First-principles data

With DD-RSH-CAM with spin-orbit coupling, we obtain for SbO(PO4) [#15] a calculated lowest direct band-to-band transition energy minus band gap in DD-RSH-CAM of 0.00 eV.
With DD-RSH-CAM with spin-orbit coupling, we obtain for Sr3YAlNb4SiO14 [P21] a calculated lowest direct band-to-band transition energy minus band gap in DD-RSH-CAM of 0.13 eV.
With DD-RSH-CAM, we obtain for MgCN2 [I-42d] a calculated lowest direct band-to-band transition energy minus band gap in DD-RSH-CAM of 0.00 eV.
Calculations on Sc3AlO6 [R-3] with DD-RSH-CAM yield a calculated lowest direct band-to-band transition energy minus band gap in DD-RSH-CAM of 0.04 eV.
With DD-RSH-CAM with spin-orbit coupling, we obtain for Y2BiScO6 [#148] a calculated lowest direct band-to-band transition energy minus band gap in DD-RSH-CAM of 0.00 eV.
Calculations on beta-CdIn2Se4 [#82] with DD-RSH-CAM with spin-orbit coupling yield a calculated lowest direct band-to-band transition energy minus band gap in DD-RSH-CAM of 0.00 eV.
With DD-RSH-CAM with spin-orbit coupling, we obtain for MgNb2O4 [#58] a calculated lowest direct band-to-band transition energy minus band gap in DD-RSH-CAM of 0.08 eV.
Calculations on Cs2Rb3Sr2Ta2O8F3 [C2] with DD-RSH-CAM with spin-orbit coupling yield a calculated lowest direct band-to-band transition energy minus band gap in DD-RSH-CAM of 0.00 eV.
With DD-RSH-CAM with spin-orbit coupling, we obtain for CdI [#164] a calculated lowest direct band-to-band transition energy minus band gap in DD-RSH-CAM of 0.00 eV.
Calculations on Li2LaInSe4 [I-42m] with DD-RSH-CAM with spin-orbit coupling yield a calculated lowest direct band-to-band transition energy minus band gap in DD-RSH-CAM of 0.46 eV.
With DD-RSH-CAM with spin-orbit coupling, we obtain for CaCdGe2N4 [#82] a calculated lowest direct band-to-band transition energy minus band gap in DD-RSH-CAM of 0.04 eV.
With DD-RSH-CAM with spin-orbit coupling, we obtain for GeS2 [#122] a calculated lowest direct band-to-band transition energy minus band gap in DD-RSH-CAM of 0.01 eV.